rev-vdW-DF2 on r2SCAN+rVV10 geometries gives one Ag atom on free-standing monolayer 1H-WSe2 with a vacancy of one W and all its six Se neighbours (remark: the same calculation in r2SCAN+rVV10 missed its lab check; the empty opening is metastable) a binding energy (at its deepest site, against the free atom, positive if bound) of 3.94 eV and an energy relative to an adatom on the pristine sheet (at its deepest site) of -3.36 eV.
r2SCAN+rVV10 gives N adatom on a bare Ti(0001) slab (θ = 0.84 nm⁻²) (remark: the slab's magnetism is unchecked; the slab's magnetism is probably much exaggerated) a deformation energy of the surface of 0.16 eV, an interaction energy of the deformed adsorbate and surface of -7.97 eV, a nonlocal dispersion term of the adsorption energy of -0.09 eV, a zero-point energy change on adsorption of 0.09 eV and a highest harmonic wavenumber of the adsorbate of 601 cm-1.
r2SCAN+rVV10 gives La-substituted polar orthorhombic HfO2 with La on 12.5% of cation sites and 3.12% of the O sites vacant to compensate it (σ = 0, Hf28La4O62 SQS (one configuration), monodomain, direction 1 = longest axis, direction 3 = +P defined from the fluorite structure) a clamped-ion piezoelectric constant e33 of 0.43 C/m², an internal-strain part of the piezoelectric constant e33 of -0.76 C/m² and a clamped-ion elastic constant C33 of 428 GPa.
r2SCAN ΔSCF gives an O atom (neighbours Ga at 1.89 Å (which has 5 O), Ga at 1.90 Å (4 O), Ga at 1.93 Å (4 O); 3.84 Å from the defect) at an O vacancy (charge +2; the missing O was bonded to 3 Ga; nearest metals Ga at 1.7 Å, Ga at 2.0 Å, Ga at 2.0 Å, Ga at 3.0 Å and Ga at 3.5 Å) in amorphous Ga2O3 (remark: not checked against measurements; a learned potential made the glass; includes a lasting rearrangement of the glass; without the cell's charged background, about 0.2 eV higher per unit of positive charge) a core-level O 1s binding-energy shift (relative to its element's mean in the defect-free film) of 0.57 eV.